Calculated properties

hydroxylated α-cristobalite SiO$_{2}$(101) (single silanols, 4.9 OH/nm²), gain peak (mostly the symmetric C-H stretch of CH3 bonded to Hf) in the infrared difference spectrum (after less before, reacting groups only, field normal to the surface, 20 cm-1 line width) of the step O-H* + HfCp2Me2 → O-Hf(C5H5)2Me* + CH4, in-plane cell area of 1.6 nm²
functional: r2SCAN+rVV10
remark: not checked against measurements; the product may have lower forms
gain in integrated IR intensity per cell, taken as that of one line of matching height: 3.7 km/mol

β-Si$_{3}$N$_{4}$(0001) with NH$_{2}$ and NH coverages of 6.0 and 6.0 nm⁻², gain peak (mostly the symmetric N-H stretch of weakly hydrogen-bonded NH2 bonded to Si) in the infrared difference spectrum (after less before, reacting groups only, field normal to the surface, 20 cm-1 line width) of the step N-H* + HfBr4 → N-HfBr3* + HBr, in-plane cell area of 1.5 nm²
functional: r2SCAN+rVV10
remark: not checked against measurements; the product may have lower forms
gain in integrated IR intensity per cell, taken as that of one line of matching height: 26 km/mol

α-Al$_{2}$O$_{3}$(0001) surface without adsorbates, gain peak (mostly the antisymmetric deformation of CH3 bonded to Si; the 2nd highest in wavenumber of 3 such) in the infrared difference spectrum (after less before, reacting groups only, field normal to the surface, 20 cm-1 line width) of the step SiMe3Cl → SiMe3* + Cl*, in-plane cell area of 1.4 nm²
functional: r2SCAN+rVV10
remark: not checked against measurements; other bonds also changed, which the equation doesn't show; the product may have lower forms
gain in integrated IR intensity per cell, taken as that of one line of matching height: 4.9 km/mol

pristine Si(001)(2×1), gain peak (mostly the symmetric Ge-H stretch of GeH3 bonded to Ge) in the infrared difference spectrum (after less before, reacting groups only, field normal to the surface, 20 cm-1 line width) of the step GeH4(g) → GeH3* + H* (at neighbouring atoms of two dimers in one row (bare Ge and bare Ge)), in-plane cell area of 2.4 nm²
functional: r2SCAN+rVV10
remark: not checked against measurements; the product may have lower forms
gain in integrated IR intensity per cell, taken as that of one line of matching height: 25 km/mol

Mo(110) with 0.5 ML O in threefold hollows, (2×1), gain peak (mostly the rock of CH3 bonded to N) in the infrared difference spectrum (after less before, reacting groups only, field normal to the surface, 20 cm-1 line width) of the step SiMe3(NMe2) → SiMe3* + NMe2*, in-plane cell area of 1.1 nm²
functional: r2SCAN+rVV10
remark: not checked against measurements; the product may have lower forms
gain in integrated IR intensity per cell, taken as that of one line of matching height: 2.1 km/mol

bare Al(111), gain peak (mostly the antisymmetric C-H stretch of CH3 bonded to N; the 2nd highest in wavenumber of 5 such) in the infrared difference spectrum (after less before, reacting groups only, field normal to the surface, 20 cm-1 line width) of the step Hf(NMe2)4 → Hf(NMe2)3* + NMe2*, 1.1 nm² cell
functional: r2SCAN+rVV10
remark: not checked against measurements; the product may have lower forms
gain in integrated IR intensity per cell, taken as that of one line of matching height: 8.3 km/mol

Si$_{0.5}$Ge$_{0.5}$(100), dimers OH-terminated on Si and H-terminated on Ge, alternating sides along the row, gain peak (mostly the symmetric C-H stretch of CH3 bonded to N; the lower in wavenumber of 2 such) in the infrared difference spectrum (after less before, reacting groups only, field normal to the surface, 20 cm-1 line width) of the step O-H* + Hf(NMe2)4 → O-Hf(NMe2)3* + HNMe2, in-plane cell area of 1.2 nm²
functional: r2SCAN+rVV10
remark: not checked against measurements; one random arrangement of the alloy; the product may have lower forms
gain in integrated IR intensity per cell, taken as that of one line of matching height: 35 km/mol